DFT results

Q: What does r²SCAN give for hexagonal Ta$_{2}$CAs (space group P6$_{3}$/mmc, No. 194)?
A: The 400–700 nm absorption cross section per volume of a sphere in water in the small-particle limit is 14 μm²/μm³ and the 700–1350 nm absorption cross section per volume of a sphere in water in the small-particle limit is 4.8 μm²/μm³.

Task: estimate the r²SCAN result for rhombohedral InZnAg$_{2}$Ca$_{4}$ (space group R$\bar{3}$m, No. 166).
Answer: 400–700 nm absorption cross section per volume of a sphere in water in the small-particle limit 36 μm²/μm³ and 700–1350 nm absorption cross section per volume of a sphere in water in the small-particle limit 4.8 μm²/μm³